Computed values

rev-vdW-DF2 gives Mo(acac)3/Mo(110) (acac: acetylacetonate) a d_max(C-H) within the adsorbate of 1.16 Å and a d_max(Mo-O) within the adsorbate of 2.11 Å.